DFT results

Within RPBE//rev-vdW-DF2, the reaction Ru(tmm)(CO)* → Ru(tmm)* + CO* on Ru(10-11) (tmm: trimethylenemethane) is found to have an activation energy (E<sub>a</sub>) relative to the adsorbed reactant state of 0.09 eV.

the gas-phase dissociative ionization e⁻ + Co(CO)2(NO)(NCMe) → Co(CO)2(NCMe) + NO⁺ + 2 e⁻ (NCMe: acetonitrile) was studied in ωB97M-V//ωB97X-D3(BJ) (remark: not checked against measurements; spin-contaminated), where its 0 K thermochemical threshold energy equals 11.03 eV.

The initial uptake of (cyclopentadienyl)tris(dimethylamido)hafnium after the inhibitor diethyl sulfide (100 Pa; a layer with a one-molecule gap in each cell wherever it stays) on bare Cu(111) versus amorphous HfO2 with 6.7 OH per nm² (precursor at 10 Pa) was studied in transition-state theory on rev-vdW-DF2//r2SCAN+rVV10 (no better than guessing on published processes) (remark: this method missed its lab check on sticking probabilities; first steps on ideal surfaces, not a film's selectivity; one patch of a glass that a learned potential made; this approach missed its lab check on selectivity; uptake on Cu(111) is rough), where its log10 of the ratio of the uptake rate on Cu(111) to that on HfO<sub>2</sub> at 150 °C equals -1.6, its log10 of the ratio of the uptake rate on Cu(111) to that on HfO<sub>2</sub> at 250 °C equals -2.5 and its log10 of the ratio of the uptake rate on Cu(111) to that on HfO<sub>2</sub> at 350 °C equals -2.8.

An In atom (bonded to 5 O; 3.65 Å from the defect) at an O vacancy holding one H (charge -1; as H on metal; the missing O was bonded to 1 In, 1 Ga and 2 Zn; nearest metals Ga at 1.5 Å, In at 1.9 Å, Zn at 2.2 Å, In at 3.0 Å and In at 3.6 Å) in non-crystalline In–Ga–Zn oxide with [In]:[Ga]:[Zn] = 2:1:2 was studied in HSE06 on r2SCAN geometries (remark: such values missed their lab check, which had only other elements; a learned potential made the glass; metals trap two of the electrons, and in HSE06 such forms are almost never as stable as charge +1), where its C_Q(¹¹⁵In) equals 272 MHz.

dissociative electron capture by gaseous AlH(PH<sub>3</sub>) to give Al(PH<sub>3</sub>)⁻ and atomic hydrogen was studied in ωB97M-V//ωB97X-D3(BJ) (remark: not checked against measurements), where its 0 K thermochemical threshold energy equals 2.75 eV.

An O atom (bonded to 1 In, 1 Ga and 1 Zn; 2.94 Å from the defect) at interstitial H (charge -1; as H on metal; nearest metals Zn at 1.7 Å, Ga at 1.8 Å, Ga at 3.0 Å, Zn at 3.3 Å and Ga at 3.3 Å) in InGaZnO<sub>4</sub> quenched into the amorphous state at 3 K ps⁻¹ was studied in DFT (r2SCAN) (remark: such values missed their lab check; a learned potential made the glass; usually not the lowest form at this charge; includes a lasting rearrangement of the glass), where its ¹⁷O quadrupolar coupling constant C_Q equals 5.15 MHz and its EFG asymmetry parameter η equals 0.43.

Within r2SCAN+rVV10, a Cl atom (in Cl4Mo; bonded to Mo; one of 4 alike) of the adsorbed product of the step O-H* + MoCl5 → O-MoCl4* + HCl on hydroxylated α-Al<sub>2</sub>O<sub>3</sub>(0001) (15.3 bridging OH/nm²) (adsorbed at an areal density of 0.73/nm²) (remark: the product may have lower forms) is found to have a Cl–Mo bond length of 2.32 Å and a height along the surface normal, measured from the adsorbate-free slab's topmost heavy atom of 3.0 Å.

A Cl atom (bonded to Zr, and to Hf of the surface; one of 2 alike) of intact adsorbed ZrCl4 on clean monoclinic HfO<sub>2</sub>(-111) surface (adsorbed at an areal density of 0.76/nm²) was studied in PBEsol ΔSCF on r2SCAN+rVV10 geometries (remark: its lab check passed, but had no case like this; partly dissociated, with a bond stretched by over 18%), where its Cl 2p3/2 BE (vs. E<sub>vac</sub> of the adsorbate-free surface, one-point calibration to experiment) equals 203.78 eV.

Within HSE06 (partly with r2SCAN force constants) + T-matrix and Boltzmann transport, C<sub>O</sub> in cubic MgO (No. 225) (1×10²⁰ cm⁻³ defects in the +4 charge state, C displaced on relaxation into an interstitial–vacancy-like pair, without phonon–carrier scattering) (remark: the same calculation in r2SCAN missed its lab check on dopants that give free carriers; the defect's scattering is probably a little low) is found to have a defect contribution to the mean phonon scattering rate at 2 THz of 13 ns⁻¹, a defect contribution to the mean phonon scattering rate at 3 THz of 57 ns⁻¹, a defect contribution to the mean phonon scattering rate at 4 THz of 210 ns⁻¹, a defect contribution to the mean phonon scattering rate at 6 THz of 250 ns⁻¹, a defect contribution to the mean phonon scattering rate at 8 THz of 320 ns⁻¹ and a defect contribution to the mean phonon scattering rate at 12 THz of 340 ns⁻¹.

Within PBEsol on rescaled RPBE geometries, interstitial carbon (C<sub>i</sub>) diffusion in cubic Co (No. 225) (FM spin configuration) (remark: the same calculation in RPBE missed its lab check on diffusivities) is found to have a migration barrier for 3D diffusion without ZPE correction of 2.00 eV and a 3D diffusion barrier with RPBE zero-point correction of 1.97 eV.

an α-In2Se3-type monolayer of Ga2Se3 (at +1% biaxial strain, relaxed from a polar start, fourfold metal below and sixfold above) was studied in r2SCAN+rVV10 (remark: not checked against measurements), where its lattice constant equals 3.814 Å, its thickness d (outermost atomic plane to outermost atomic plane) equals 6.25 Å, its height of the middle anion above the metals' mean equals 0.365 Å, its out-of-plane 2D polarization (positive upward) equals -11.11 pC/m, its ΔV (vacuum above minus vacuum below) equals -1.255 V and its mean in-plane 2D stress (positive if tensile) equals 1.32 N/m.

the reaction SiH3CH3* → CH3* + SiH3* on Cu(111) was studied in r2SCAN+rVV10//rev-vdW-DF2 (remark: the same calculation in rev-vdW-DF2 missed its lab check; a lower path, on which other bonds change too, may exist), where its activation energy (E<sub>a</sub>) relative to the adsorbed reactant state equals 1.60 eV and its apparent activation energy relative to the gas-phase reactant equals 0.85 eV.